Simulation summary

| formula | symmetry | case | functional | remark | result |
|---|---|---|---|---|---|
| (112̄0) Ga₂AgAu₄La surface | R3̄m, rhombohedral | 4.4 Å slab | r2SCAN+D4 | - | WF 4.03 eV |
| (112̄0) Nb₃TiC₂As₂ surface | P3m1, trigonal | 6.5 Å slab | HSE | - | WF 4.19 eV |
| silver arsenate | P4̄3n, cubic | - | AM05 | - | mean density of states in a window of roughly ±0.4 eV centred on E_F 0.312 states/eV per atom |
| K₄HClBr₂ | P2/m, monoclinic | S incorporated on the Cl sublattice (SCl), 1-in-4 replacement | r²SCAN | - | total spin magnetic moment of the cell 1 Bohr magnetons |
| (112̄0) WCrN₂ surface | R3m, rhombohedral | 7.1 Å slab | vdW-DF-cx | not the ground state | mean density of states in a window of roughly ±0.2 eV centred on E_F 0.625 states/eV per atom; spin polarisation of the electronic states near the Fermi level 16.06 %; maximum atom-resolved spin moment 3.435 Bohr magnetons |
| ScTiIr | P31m | - | BEEF-vdW | - | mean density of states in a window of roughly ±0.4 eV centred on E_F 1.090 states/eV per atom |
| NiTeS | P3m1, trigonal | ultrathin sheet, 1 ML | rVV10 | doubtful | WF 4.53 eV |
| (101̄0) Pb₂GaLiO₆ surface | P3̄1m, trigonal | 4.7 Å slab | r²SCAN | - | surface formation energy 1.46 J/m^2 |
| SnCd₅ZnO₈ | Immm, orthorhombic | - | SevenNet-l3i5 (machine-learned potential) | - | largest normal-mode wavenumber at the simulation cell's Brillouin-zone center 503.9 cm⁻¹ |
| Sc3Au2AlZn3 | Cm | - | BLYP | - | mean density of states in a window of roughly ±0.4 eV centred on E_F 0.630 states/eV per atom |
| Y6In2C | Fm-3m | N substituting for C, 1 in 4 | MS1 | - | mean density of states in a window of roughly ±0.4 eV centred on E_F 0.708 states/eV per atom |
| Cs2ThI6 | P-3m1 | - | PET-MAD-S 1.6+D3(BJ) (machine-learned potential) | - | modulus of rigidity (Hill average) 3.76 GPa; polycrystalline Young's modulus (Hill) 10.09 GPa; C11 21.17 GPa; C12 7.12 GPa; C13 5.22 GPa; C33 19.30 GPa |
| (101) Pb₂Lu surface | I4/mmm, tetragonal | 3.6 Å slab | r²SCAN | - | surface formation energy 0.61 J/m^2 |
| Y4CS2 | Cmmm | - | GGA-PBEsol | - | mean density of states in a window of roughly ±0.4 eV centred on E_F 0.532 states/eV per atom |
| (110) Ru₂Sc₃Mg surface | P4/mmm, tetragonal | 9.1 Å slab | PET-MAD-S 1.6 (machine-learned potential) | - | surface formation energy 1.69 J/m^2 |
| anti-CdCl2-type diyttrium carbide | - | - | r²SCAN | - | ΔH_f -0.47 eV atom⁻¹ |